Simulation summary

Within rVV10, C3H3BrN2O3 [P2_1/m] (under biaxial strain of +1% in the (001) plane, other dimensions fixed) (remark: doubtful) is found to have a hole eff. mass (directional harmonic avg.) of 2.994 mₑ.
Within DFT (PBEsol), SnGe4Se3Te2 [I4mm] (under biaxial strain of +1% in the (110) plane) (remark: doubtful: the gap is so narrow that the bands may be inverted) is found to have a hole eff. mass (directional harmonic avg.) of 0.103 mₑ.
AsCl5 [C2/m] (at 1 GPa) was studied in HSE06+D3 (remark: doubtful), where its hole eff. mass (directional harmonic avg.) equals 1.489 mₑ.
Within r²SCAN+D3(BJ)-ATM, Cs2SeI6 [Fm-3m] (remark: doubtful) is found to have a hole eff. mass (directional harmonic avg.) of 0.816 mₑ.
Mg2Hg2S3Se [R3m] was studied in DFT (PBEsol) (remark: doubtful: the gap is so narrow that the bands may be inverted), where its hole eff. mass (directional harmonic avg.) equals 0.164 mₑ.
AgCuAl2S4 [I-42m] (under biaxial strain of +1% in the (001) plane) was studied in DFT (PBEsol), where its hole eff. mass (directional harmonic avg.) equals 0.535 mₑ, its strain energy per atom equals 1.001 meV/atom and its mean biaxial stress (tension positive) equals 0.862 GPa.
Pb2HFBr2 [P-4m2] was studied in r2SCAN meta-GGA, where its hole eff. mass (directional harmonic avg.) equals 0.559 mₑ.
ZnCN2 [P6_3/mmc] was studied in DFT (PBEsol) (remark: doubtful), where its hole eff. mass (directional harmonic avg.) equals 1.115 mₑ.
C12O12Ru4S4 [I-43m] (under an applied pressure of 1.5 GPa) was studied in rVV10 (remark: doubtful), where its hole eff. mass (directional harmonic avg.) equals 4.639 mₑ.
Within DFT (PBEsol), beta-BiNbO4 (under biaxial strain of +1% in the (010) plane, other dimensions fixed) (remark: doubtful) is found to have a hole eff. mass (directional harmonic avg.) of 1.305 mₑ.
Within rVV10, C4Cl6 [C2/m] is found to have a hole eff. mass (directional harmonic avg.) of 1.893 mₑ.
Within rVV10, C16H22O8 [P-1] (at 3 GPa) (remark: doubtful: two programs disagree under rVV10) is found to have a hole eff. mass (directional harmonic avg.) of 2.058 mₑ.